Computed values

compound & system & method & remark & result \\
\hline
clean Ru(0001) & reaction Ru(tmm)(CO)3 → Ru(tmm)(CO)2* + CO* (Ru(tmm)(CO)3 = tricarbonyl(trimethylenemethane)ruthenium) at a full inhibitor layer of diethyl disulfide (bound by Et2S2 → 2 C2H5S*; 2.5 per nm²), less one molecule per cell,, in-plane cell area 1.57 nm², pressure of the gas 10 Pa & transition-state theory on rev-vdW-DF2//r2SCAN+rVV10 & not checked against measurements; from a constrained structure, not a true saddle; the inhibitors move aside, over an unknown barrier; with estimated vibrations & log10 of the net rate per site in s⁻¹, ignoring competing reactions (150 °C) 4.2; log10 of the net rate per site in s⁻¹, ignoring competing reactions (250 °C) 4.2; log10 of the net rate per site in s⁻¹, ignoring competing reactions (350 °C) 4.1 \\
clean Cu(111) & reaction C8H20NSi* → CH2* + C7H18NSi* at a full inhibitor layer of butyl(dimethylamino)dimethylsilane (bound by SiMe2(nBu)(NMe2) → SiC8H20N* + ½ H2; 1.3 per nm²), simulation cell cross-section 1.48 nm² & transition-state theory on rev-vdW-DF2//r2SCAN+rVV10 & r2SCAN+rVV10 missed its lab check on layers' densities and losses; an unconfirmed saddle; faster ways of decomposing weren't searched; other bonds change too; the product can fall back, so it assumes a further step that takes 1 s; the products may lie far above their lowest places; the saddle may be that of another motion; with estimated vibrations & log10 of the net rate per site in s⁻¹, ignoring competing reactions (150 °C) -13.7; log10 of the net rate per site in s⁻¹, ignoring competing reactions (250 °C) -11.1; log10 of the net rate per site in s⁻¹, ignoring competing reactions (350 °C) -9.3; log10 of the net rate per site in s⁻¹, ignoring competing reactions (450 °C) -8.0 \\
bare W(110) & reaction MoO2Cl2 → MoO2Cl* + Cl* at a full inhibitor layer of butanethiol (bound by BuSH → C4H9S* + ½ H2; 6.1 per nm²), less one molecule per cell,, 1.48 nm² cell, gas at 10 Pa & transition-state theory on optB88-vdW//r2SCAN+rVV10 & not checked against measurements; from a constrained structure, not a true saddle; the adsorbed precursor is ionized, so this holds only at about one per cell; the inhibitors move aside, over an unknown barrier; the reference layer relaxed to a lower form; the top may be a constrained point on the way into the layer; with estimated vibrations & log10 of the net rate per site in s⁻¹, ignoring competing reactions (250 °C) 4.2; log10 of the net rate per site in s⁻¹, ignoring competing reactions (400 °C) 4.1; log10 of the net rate per site in s⁻¹, ignoring competing reactions (550 °C) 4.0 \\
bare TiN(100) & reaction MoCl5 → MoCl5* (between the inhibitors) at a full inhibitor layer of benzenethiol (bound by PhSH → C6H5S* + ½ H2; 2.8 per nm²), 1.78 nm² cell, gas at 10 Pa & transition-state theory on r2SCAN+rVV10 & not checked against measurements; a lower path may exist; from a constrained structure, not a true saddle; the inhibitors move aside, over an unknown barrier; the product can fall back, so it assumes a further step that takes 1 s; the top may be a constrained point on the way into the layer; with estimated vibrations & log10 of the net rate per site in s⁻¹, ignoring competing reactions (250 °C) -8.7; log10 of the net rate per site in s⁻¹, ignoring competing reactions (400 °C) -3.6; log10 of the net rate per site in s⁻¹, ignoring competing reactions (550 °C) -1.1 \\
amorphous Al$_{2}$O$_{3}$ with 7.2 OH per 100 Å² of surface & reaction [C4H10O3P]* + Mo(PhEt)2 → [C4H10O3P]Mo(PhEt)* + PhEt (Mo(PhEt)2 = bis(ethylbenzene)molybdenum) at a full inhibitor layer of butylphosphonic acid (bound by BuPO3H2 + OH* → PC4H10O3* + H2O; 5.4 per nm²), less one molecule per cell,, in-plane cell area 1.11 nm², pressure of the gas 10 Pa & transition-state theory on r2SCAN+rVV10 & not checked against measurements; crowded by its periodic images; from a constrained structure, not a true saddle; one patch of a glass that a learned potential made; the products lie above the transition state; the reference layer relaxed to a lower form; the separated products may be too high; the slab has a lower form; with estimated vibrations & log10 of the net rate per site in s⁻¹, ignoring competing reactions (150 °C) -21.9; log10 of the net rate per site in s⁻¹, ignoring competing reactions (250 °C) -18.1; log10 of the net rate per site in s⁻¹, ignoring competing reactions (350 °C) -15.5 \\
OH-terminated a-HfO$_{2}$ (6.7 groups/nm²) with WCl$_{5}$ dissociatively chemisorbed as WCl$_{4}$* + Cl* & reaction WCl4* + H2 → WHCl3* + HCl, in-plane cell area 1.19 nm², pressure of the gas 10 Pa & transition-state theory on rev-vdW-DF2//r2SCAN+rVV10 & not checked against measurements; one patch of a glass that a learned potential made & log10 of the net rate per site in s⁻¹, ignoring competing reactions (150 °C) -11.7; log10 of the net rate per site in s⁻¹, ignoring competing reactions (250 °C) -9.0; log10 of the net rate per site in s⁻¹, ignoring competing reactions (350 °C) -7.1; log10 of the net rate per site in s⁻¹, ignoring competing reactions (450 °C) -5.8 \\
methylated amorphous SiO2 (a model of SiOCH), with 2.8 Si-CH3 and 1.4 OH per nm² & reaction [C2H3O2]* + Ru(PhEt)(Et-chd) → [C2H3O2]Ru(PhEt)* + Et-chd (Ru(PhEt)(Et-chd) = (1-ethyl-1,4-cyclohexadiene)(ethylbenzene)ruthenium) at a full inhibitor layer of acetic acid (bound by AcOH + OH* → C2H3O2* + H2O; 0.7 per nm²), 1.45 nm² cell, gas at 10 Pa & transition-state theory on rev-vdW-DF2//r2SCAN+rVV10 & not checked against measurements; crowded by its periodic images; no saddle was found; one patch of a glass that a learned potential made; the products lie above the transition state; the slab may have a lower form; with estimated vibrations & log10 of the net rate per site in s⁻¹, ignoring competing reactions (150 °C) -30.9; log10 of the net rate per site in s⁻¹, ignoring competing reactions (250 °C) -24.2; log10 of the net rate per site in s⁻¹, ignoring competing reactions (350 °C) -19.6 \\
hydroxylated hexagonal La2O3(0001), with 10.0 OH per nm² & reaction HfCl4 → HfCl3* + Cl* at a full inhibitor layer of butanethiol (bound by BuSH + OH* → C4H9S* + H2O; 5.8 per nm²), 1.20 nm² cell, gas at 10 Pa & transition-state theory on rev-vdW-DF2//r2SCAN+rVV10 & not checked against measurements; an unconfirmed saddle; includes a rearrangement of the surface; other bonds change too; the inhibitors move aside, over an unknown barrier; the product can fall back, so it assumes a further step that takes 1 s; the slab has a lower form; the surface has many forms, and lower ones may exist; with estimated vibrations & log10 of the net rate per site in s⁻¹, ignoring competing reactions (150 °C) -31.6; log10 of the net rate per site in s⁻¹, ignoring competing reactions (250 °C) -28.3; log10 of the net rate per site in s⁻¹, ignoring competing reactions (350 °C) -26.0 \\
clean Mo(110) & reaction Mo(cht)(CO)3 → Mo(cht)(CO)2* + CO* (Mo(cht)(CO)3 = tricarbonyl(cycloheptatriene)molybdenum) at a full inhibitor layer of aniline (bound by aniline → C6H6N* + ½ H2; 2.6 per nm²), in-plane cell area 1.54 nm², pressure of the gas 10 Pa & transition-state theory on r2SCAN+rVV10 & not checked against measurements; from a constrained structure, not a true saddle; the top is only an upper limit; the top may be a constrained point on the way into the layer; with estimated vibrations & log10 of the net rate per site in s⁻¹, ignoring competing reactions (150 °C) -25.3; log10 of the net rate per site in s⁻¹, ignoring competing reactions (250 °C) -21.3; log10 of the net rate per site in s⁻¹, ignoring competing reactions (350 °C) -18.6 \\
clean Rh(111) & reaction [C4H9S]* + MoCl5 → Cl* + [C4H9S]MoCl4 at a full inhibitor layer of butanethiol (bound by BuSH → C4H9S* + ½ H2; 7.0 per nm²), less one molecule per cell,, in-plane cell area 0.99 nm², pressure of the gas 10 Pa & transition-state theory on r2SCAN+rVV10 & not checked against measurements; a higher saddle may lie on the way; a lower path may exist; each molecule is taken to wait as the bound ion; from a constrained structure, not a true saddle; r2SCAN+rVV10's magnetism here may be an artefact; the adsorbed precursor is ionized, so this holds only at about one per cell; the reference layer relaxed to a lower form; the true top may be higher; with estimated vibrations & log10 of the net rate per site in s⁻¹, ignoring competing reactions (250 °C) -22.1; log10 of the net rate per site in s⁻¹, ignoring competing reactions (400 °C) -17.4; log10 of the net rate per site in s⁻¹, ignoring competing reactions (550 °C) -14.5 \\
Mo native oxide, modeled as a-MoO$_{3}$ with 4.1 OH/nm² & reaction O-H* + HfCl4 → O-HfCl3* + HCl at a full inhibitor layer of ethanol (bound by EtOH + OH* → C2H5O* + H2O; 3.4 per nm²), in-plane cell area 1.46 nm², pressure of the gas 10 Pa & transition-state theory on r2SCAN+rVV10 & not checked against measurements; a structure isn't fully relaxed; from a constrained structure, not a true saddle; one patch of a glass that a learned potential made; the separated products may be too high; with estimated vibrations & log10 of the net rate per site in s⁻¹, ignoring competing reactions (150 °C) -2.8; log10 of the net rate per site in s⁻¹, ignoring competing reactions (250 °C) 0.9; log10 of the net rate per site in s⁻¹, ignoring competing reactions (350 °C) 3.1 \\
Si(110), with one H on each top Si atom & reaction Si-H* + Hf(MeCp)2Me(OMe) → Si-Hf(MeCp)2Me* + MeOH (Hf(MeCp)2Me(OMe) = methoxo(methyl)bis(methylcyclopentadienyl)hafnium), 1.25 nm² cell, gas at 10 Pa & transition-state theory on ωB97M-V//r2SCAN+rVV10 & r2SCAN+rVV10 missed its lab check on sticking probabilities; a lower path may exist; the saddle may be that of another motion; with estimated vibrations & log10 of the net rate per site in s⁻¹, ignoring competing reactions (150 °C) -21.9; log10 of the net rate per site in s⁻¹, ignoring competing reactions (250 °C) -18.2; log10 of the net rate per site in s⁻¹, ignoring competing reactions (350 °C) -15.6; log10 of the net rate per site in s⁻¹, ignoring competing reactions (450 °C) -13.8 \\
a-Si$_{3}$N$_{4}$ with an areal density of 4.3 per nm² for NH$_{2}$ and 4.3 per nm² for NH & reaction [C9H21NO3Si]H* + Hf(NMe2)4 → [C9H21NO3Si]Hf(NMe2)3* + HNMe2 (Hf(NMe2)4 = tetrakis(dimethylamido)hafnium) at a full inhibitor layer of (3-aminopropyl)triethoxysilane (bound by APTES → SiC9H22NO3* + H*; 1.7 per nm²), in-plane cell area 1.16 nm², pressure of the gas 10 Pa & transition-state theory on HSE06-D3(BJ)//r2SCAN+rVV10 & not checked against measurements; an unconfirmed saddle; its edge-sharing tetrahedra may be unusually reactive; one patch of a glass that a learned potential made; the reference layer relaxed to a lower form; the separated products may be too high; the slab has a lower form; with estimated vibrations & log10 of the net rate per site in s⁻¹, ignoring competing reactions (150 °C) -6.7; log10 of the net rate per site in s⁻¹, ignoring competing reactions (250 °C) -7.0; log10 of the net rate per site in s⁻¹, ignoring competing reactions (350 °C) -7.1 \\